monoclinic ZrO2 (P21/c), Al on Zr's site next to interstitial H, charge -1, spin 1/2, about C1 symmetry, nucleus: Zr with 7 O at 2.08 to 2.41 Å, with the most spin / PBEsol on HSE06 geometries (remark: hardly checked against measurements for such a metal; this charge is never the stable one; much of the isotropic part may be the PAW potential's error; the isotropic part is numerically unsure by about 3 MHz; the orbital term is left out, and may be large; the isotropic part lacks core polarization) / ⁹¹Zr isotropic hyperfine coupling constant 36.5 MHz